Si(001)-(2×1) slab with the remaining surface sites passivated by hydrogen, band of the antisymmetric deformation of GeH3 bonded to Sn (mixed with the antisymmetric deformation of GeH3 bonded to Si; 2 modes per cell) at the reacting site after the step Ge2H6(g) → GeH3* + GeH3* (at the two atoms of one dimer (bare Si and bare Sn)), cell covering 2.4 square nanometres by r2SCAN+rVV10 (remark: the product may have lower forms) -> share of the named motion in the band 70 %
Q³ α-cristobalite SiO₂(101) surface (4.9 SiOH nm⁻²), band of the bend of CH bonded to two C and Ru (mixed with the C-C stretch of CH bonded to two C and Ru; the 4th highest in wavenumber of 6 such; 2 modes per cell) at the reacting site before the step O-Ru(C5H5)(CO)2* + H2O → O-Ru(OH)(CO)2* + CpH (earlier: RuCpEt(CO)2 binds at O-H and loses Et as C2H6), cell covering 1.6 square nanometres by r2SCAN+rVV10 -> share of the named motion in the band 53 %